DFT results

Calculations on the reaction Ru(tmm)(CO)3* → Ru(CH2C(CH)CH2)(CO)3* + H* on Ru(10-15) precovered with 2.4 tmm per nm² (1.69 nm² cell, tmm: trimethylenemethane) with optB88-vdW//rev-vdW-DF2 (remark: the same calculation in rev-vdW-DF2 missed its lab check on clean surfaces' barriers; the barrier may be far too high, as the path may not begin at the reactant's lowest pose) yield an energy of the activated complex relative to the reactant in the gas phase of -1.92 eV and a transition-state energy relative to that on the clean surface, both referenced to the gas phase of 1.84 eV. With r2SCAN+rVV10//rev-vdW-DF2, we obtain for the decomposition Mo((CH3)3CN)2(N(CH3)2)2(a) → Mo((CH3)3CN)(N(CH3)2)2(a) + (CH3)3CN(a) on pre-covered Mo(110), 4.6 CO nm⁻² (cell cross-section 1.75 nm^2) (remark: the same calculation in rev-vdW-DF2 missed its lab check on clean surfaces' barriers; any barrier to entering the layer is left out) an energy of the activated complex relative to the reactant in the gas phase of -4.46 eV.